Calculated properties

compound	symmetry	system	functional	remark	result
SrCoRuO6(10-11)	P312	2 O termination above Ru	r2SCAN+U	-	work function Φ 5.5 eV
Cu2ZnIn2S5	Cm	Zn on In's site, site 2a at 0.8 0 0.82, in the growth that favours it most	r2SCAN with HSE06 band edges	-	formation energy in the 0 charge state with the Fermi level at the valence band maximum 0.38 eV; formation energy in the -1 charge state with the Fermi level at the valence band maximum 0.46 eV
BaZrF6	Cmme	O on F's site, site 8m at 0 0.07 0.16, in the growth that favours it most	r2SCAN with HSE06 band edges	further charges may be stable	defect formation energy E^f for a mid-gap Fermi level 1.48 eV
UH12C8O6(001)	P-1	a half-occupied layer of U termination above O, from the bulk band edges	r2SCAN+rVV10	-	valence band maximum below the vacuum level 5.8 eV
hafnium titanate	P-1	missing oxygen atom (VO), Wyckoff site 2i, x = 0.29, y = 0.04, z = 0.38	r2SCAN with HSE06 band edges	further charges may be stable	photoluminescence linewidth at room temperature for recombination of a valence-band hole with the defect in charge state +1 0.65 eV
LAMOX	P1	-	r2SCAN meta-GGA	-	first-neighbor distance r(Mo–O) 1.74 Å; first-neighbor distance r(La–O) 2.33 Å
KBa4Sb3O	I4/mcm	neutral missing oxygen atom (VO), O-rich chemical potentials	r2SCAN+rVV10	-	formation enthalpy 5.8 eV
Bi4O7	P-1	chlorine on the oxygen site (ClO), Wyckoff site 2i, x = 0.1, y = 0.68, z = 0.54	r2SCAN with HSE06 band edges	further charges may be stable	(1+/1-) level relative to the valence band maximum 1.15 eV; (1+/1-) level's depth below the conduction band minimum 1.04 eV
SrCd2	Imma	(101) surface, ending in 2 Cd over Sr	r2SCAN meta-GGA	-	surface energy σ 0.8 J/m^2
Rb2NaHoF6	I4/m	magnesium on the sodium site (MgNa)	r2SCAN with HSE06 band edges	further charges may be stable	0–0 transition energy for hole capture starting from charge state 0 8.10 eV; relaxation energy E_rel (hole capture, initial charge 0) 1.68 eV; mean energy of the phonons coupled to hole capture by a centre of charge 0 32 meV; lower bound on the Huang–Rhys factor S for hole capture in charge state 0 51.7; classical barrier height E_b for nonradiative h⁺ capture at q = 0 6.14 eV; free-to-bound emission peak (radiative hole capture, initial q = 0) 6.42 eV
TmPdGa2(110)	Cmcm	Tm termination above Pd	r2SCAN meta-GGA	-	outward displacement of the outermost Tm atoms relative to the slab centre -0.28 Å
hexagonal gallium nitride	-	scandium–vacancy complex (ScGa–VGa)	r2SCAN meta-GGA	Sc_Ga–v_Ga can rearrange into a lower defect	E(d = 4.5 Å) − E(nearest pair) for q = -3 (lowest found) 0.22 eV